With HSE06 + one-dimensional multiphonon theory, we obtain for interstitial Rh in monoclinic HfO2 (space group P21/c) (net spin 0 μB at charge +3 and 1 μB at charge +2) (remark: a lower electronic state was found; the host also self-traps holes; the repulsion is overstated; depends on where the coupling is taken; such values missed their lab check badly, and real capture can be far faster) a hole capture cross section by direct multiphonon emission at 300 K for the defect in charge state +2 of 2.8e-22 cm², a hole capture cross section by direct multiphonon emission at 150 K for the defect in charge state +2 of 7.4e-24 cm², a hole capture cross section by direct multiphonon emission at 450 K for the defect in charge state +2 of 1.5e-21 cm², a hole capture coefficient C_p at 300 K by direct multiphonon capture, initial charge state +2 of 1.9e-15 cm³/s and an activation energy of the hole capture cross section near 300 K for charge state +2 of 0.12 eV.
With DFT-r2SCAN, we obtain for F on O's site in amorphous In-Ga-Zn oxide (In:Ga:Zn = 1:3:2) (charge +1, as a fluoride ion, with F bonded to Ga at 1.92 Å, Ga at 1.94 Å) (remark: a learned potential made the glass) a highest harmonic wavenumber of the defect with the host atoms frozen of 408 cm^-1 and a net atomic charge of that F from Bader analysis of -0.78 e.
With r2SCAN with HSE06 band edges, we obtain for an As interstitial defect (As(i)) in macedonite (PbTiO3) (remark: a lower state may be missing; an unsure finite-size correction; the host's gap is unsure) a (+3/+5) charge transition level above the VBM of 0.78 eV and a (+3/+5) charge transition level below the CBM of 2.28 eV.
With rev-vdW-DF2//r2SCAN+rVV10, we obtain for the reaction [C4H9S]* + WF6 → F* + [C4H9S]WF5 at a full inhibitor layer of butanethiol (bound by BuSH → C4H9S* + ½ H2; 5.6 per nm²) on bare (100) face of TiN (A = 1.78 nm² per cell) (remark: not checked against measurements; other bonds change too; the reference layer relaxed to a lower form) a reaction energy between isolated reactants and isolated products of 1.10 eV.
With r2SCAN with semicore states, we obtain for an O atom (bonded to 2 In and 1 Ga at 1.88 to 2.18 Å) in amorphous In-Ga-Zn-O (In:Ga:Zn = 2:2:1) (quenched structure 3, no defects) (remark: such values missed their lab check; a learned potential made the glass) an electric quadrupole coupling constant C_Q of the O-17 nucleus of 4.37 MHz.
With HSE06-D3(BJ)//r2SCAN+rVV10, we obtain for the etch step (*O)SiF3 + CHF3(g) → *OCHF2 + SiF4(g) (CHF3 breaking the last Si-O back bond; once the site has reacted with 2 HF) on (101) surface of α-cristobalite SiO2 with a single-silanol density of 4.9 nm⁻² (simulation cell of 1.63 nm²) a bottom of the slab's unoccupied states relative to vacuum at the end of the step, with any evolved gas removed of -1.36 eV.
Calculations on the reaction Si-H + CH3OH → Si-OCH3 + H2 of one molecule with one Si-H bond in hydrogenated amorphous silicon carbonitride (a-SiCN:H, 39 at.% H, Si36N22C28H54 cell) (at one 1.49 Å bond picked for a low product, with the attacked Si bonded to 1 H, 1 N and 2 C, and the leaving H to 1 Si, at the transition state) with r2SCAN+rVV10 (remark: the glass is a bond-switching model) yield an imaginary vibrational frequency with the remaining glass atoms frozen of 598 cm^-1, an interatomic distance from the attacked Si center to the leaving-group H of 1.70 Å, a Si···O separation of the attacked centre and the guest molecule's O of 1.95 Å, a r(O_mol···H_transferred) of 1.07 Å and a distance between the leaving H and the transferred H of 1.23 Å.
With B2GP-PLYP-D3(BJ)//ωB97X-D3(BJ), we obtain for the gas-phase ion-pair formation e⁻ + SnCl(NMe2)2 → SnCl(NMe2)⁺ + NMe2⁻ + e⁻ (remark: not checked against measurements; a structure keeps a stray imaginary mode) a 0 K thermochemical limit for the reaction of 8.10 eV.